Calculated properties

When an unsupported 2-cation-layer (010) slab cleaved from ferroelectric o-Hf0.5Zr0.5O2 (Pca21) (both faces modified, each with 2 × (2 F replacing one O) per 27 Å² cell, Hf and Zr occupying alternate planes, polar along c) is calculated with r²SCAN+rVV10 (remark: not checked against measurements; it may have no barrier to the lower form; only metastable), the film-center polar displacement along the bulk polar direction divided by the bulk polar displacement is 99 %, the magnitude of the in-plane cation–anion polar displacement at the film center is 0.285 Å and the out-of-plane cation–anion polar displacement magnitude δ⊥ at the film center is 0.000 Å.